Within r2SCAN+rVV10, perovskite SrTiO3 with 1 Zr for Ti in 4 formula units (stress-free, space group P1) (remark: not checked against measurements; its symmetry isn't settled) is found to have a maximum O displacement from the ideal position of 0.40 Å.

perovskite-type SrTiO3 in which calcium replaces 4 of the strontium atoms in 8 formula units (one quasi-random cell, (001) film at -3% biaxial strain, space group P42mc) was studied in r2SCAN+rVV10 (remark: not checked against measurements; for one orientation of the dopants), where its maximum O displacement from the ideal position equals 0.38 Å.